First-principles data

[GGA-PBEsol] Zr3O (zirconium oxide) in P6322: energy of formation = -1.47 eV/atom
[r²SCAN] BaSrBe4As4 (barium strontium beryllium arsenide) in Cmmm: energy of formation = -0.76 eV/atom
[r2SCAN+U] Rb2FeGaO4 in Pc: energy of formation = -1.91 eV/atom
[GGA-PBE] BaGaGeBi in I4/mmm: energy of formation = -0.47 eV/atom
[r²SCAN] Zr-Cu compound ZrCu in Cm: energy of formation = -0.14 eV/atom
[r²SCAN] Li2SrCdAs2 in Pmc21: energy of formation = -0.89 eV/atom
[r²SCAN] Ba2TaMoO6 (barium tantalum molybdenum oxide) in P63/mmc: energy of formation = -2.97 eV/atom
[GGA-PBEsol] Tl2Hg3S4 (thallium mercury sulfide) in C2/c: energy of formation = -0.23 eV/atom
[r²SCAN] LiAlSi2N4 in Pc: energy of formation = -1.40 eV/atom
[r²SCAN] BiNbO4 in Pnna: energy of formation = -2.30 eV/atom
[r²SCAN] Cs2BiGaI6 (cesium bismuth gallium iodide) in Fm-3m: energy of formation = -1.02 eV/atom
[r²SCAN] TlMnRhSe3 in P63mc: energy of formation = -0.62 eV/atom
[GGA-PBE] defect chalcopyrite HgAl2Te4: energy of formation = -0.39 eV/atom
[r2SCAN0] BeSiF6 in Imm2: energy of formation = -3.44 eV/atom
[r2SCAN+rVV10] SrGeO2(OH)2 in Fdd2: energy of formation = -2.02 eV/atom
[r2SCAN+rVV10] ReNF5 in P-1: energy of formation = -1.99 eV/atom
[GGA-PBE] CaNi2 in P63/mmc: energy of formation = -0.17 eV/atom
[r²SCAN] Na2LiIrH6 (sodium lithium iridium hydride) in Fm-3m: energy of formation = -0.48 eV/atom
[r²SCAN] NaCuFe2Se4 (sodium copper iron selenide) in Cm: energy of formation = -0.57 eV/atom
[r2SCAN+U] Ba2UVO6 (barium uranium vanadium oxide) in Fm-3m: energy of formation = -3.26 eV/atom
[r²SCAN] YCo4B4 (yttrium cobalt boride) in P42/n: energy of formation = -0.44 eV/atom
[r²SCAN] Li2MnAgP2 (lithium manganese silver phosphide) in P4/nmm: energy of formation = -0.47 eV/atom
[r²SCAN] MoCrReB6 (molybdenum chromium rhenium boride) in P3m1, ISPIN = 1: energy of formation = -0.40 eV/atom
[GGA-PBE] Ti-V-Mn compound TiV2Mn in F-43m: energy of formation = -0.06 eV/atom